Simulation summary

According to HSE06 hybrid DFT, a Te_Si center in Si (charge +1, spin 1/2, about Td symmetry, nucleus: Si with 4 Si at 2.36 Å, 4.49 Å from the atom with the most spin, mean of 6 alike) (remark: probably depends on the cell's size; sensitive to the k-mesh; the isotropic part lacks core polarization) has an isotropic hyperfine interaction with the ²⁹Si nucleus of -13.9 MHz and a ²⁹Si anisotropic HFCC A_aniso (A∥ = A_iso + 2A_aniso) of 0.10 MHz. At the HSE06-D3(BJ)//r2SCAN+rVV10 with a CCSD(T) cluster correction level, the etch step (*O)2SiF2 + PF3(g) → (*O)SiF3 + *OPF2 (PF3 breaking the Si-O back bond; once the site has reacted with 1 HF) on amorphous SiO2 with 4.1 OH per nm² (at the Si that starts bonded to F at 1.57, F at 1.58, O at 1.60 and O at 1.61 Å, whose 1.61 Å bond breaks, 1.45 nm² cell) (remark: not checked against measurements; one patch of a glass that a learned potential made; one site of one small amorphous model; the surface is metastable, as it has a lower form) shows a reactant adsorption energy (negative if bound) of -0.56 eV and a reaction energy from separated reactants to product of -0.26 eV. At the HSE06 on r2SCAN geometries level, an O atom (bonded to 1 In and 2 Ga; 3.91 Å from the defect) at interstitial H (charge +1; as a hydroxyl; nearest metals Zn at 2.4 Å, In at 2.6 Å, In at 2.6 Å, Ga at 2.9 Å and Ga at 3.0 Å) in amorphous 1:2:1 indium-gallium-zinc oxide (remark: such values missed their lab check; a learned potential made the glass) shows a ¹⁷O quadrupolar coupling constant C_Q of 5.33 MHz. At the r2SCAN+rVV10 level, tetragonal (P42/nmc) ZrO2 with Ca on 6.25% of the cation sites and compensating vacancies on 3.12% of the O sites (clamped to the polar phase's (111) plane at -2% biaxial strain, in its own lowest orientation, one quasi-random Zr30Ca2O62 cell) (remark: the tetragonal cell is distorted, and is tetragonal only on average) shows a volume per cation of 33.51 Å^3 and a σ_∥ (mean in-plane stress, tensile positive) of -2.8 GPa.